{"formula": "Ni", "sg": "Fm-3m", "case": "interstitial F, in the lowest form on its migration path", "xc": "GGA-PBEsol", "solute local moment [μB]": 0.1, "change in total magnetic moment due to the defect [μB]": 0.3}
{"formula": "hcp cobalt metal", "case": "vacancy-silver pair (V_Co–Ag_Co), in the lowest form on its migration path", "xc": "RPBE", "solute local moment [μB]": 0.0, "change in total magnetic moment due to the defect [μB]": -2.9}